DFT results

Task: estimate the PBEsol at r2SCAN's lattice result for a hydrogen–hydrogen defect pair (H_{i}–H_{i}) in zinc-blende Si0.5Ge0.5 (an ordered alloy, charge 0, C2v symmetry).
Answer: d(H–H) at the defect (64-site cell, 1 k-point) 0.798 angstrom